First-principles data

At the B3LYP-D4/C-PCM level, hydrolysis of the Ti–O bond in the TiO2 cluster model Ti(OH)3-OTi(OH)3 by H2O in aqueous solution (pure-water hydrolysis, 2 explicit water molecules added) (remark: this method missed its lab check; the metal has fewer neighbors than in many solids, so may react far more easily than its film; the metal may hold too few waters; ωB97M-V's barriers on metals are below measured ones; forms with a further bridge, which can be much lower, were left out) shows a Gibbs free energy increase at 25 °C between the two points that define the ωB97M-V barrier of 53.6 kJ mol⁻¹.
According to B3LYP-D4/C-PCM, H2O2/NH3 oxidation of the Ge-Ge bond in GeH(OH)2-GeH3, a cluster model of germanium, in water (microsolvated by 3 additional waters, 1 M etchant with its components preassociated, oxidation via a stepwise route) (remark: this method missed its lab check; ωB97M-V's barriers for Ge and SiGe are far above those from measured etch rates) has a Gibbs free energy increase at 25 °C between the two points that define the ωB97M-V barrier of 90.7 kJ mol⁻¹.